DFT results

formula & space group & system & functional & magnetization M [μB per atom] \\
\hline
monoclinic FeCo$_4$ & C2/m & (100) surface, t$_{film}$ = 10.7 Å & PBE & 1.87 \\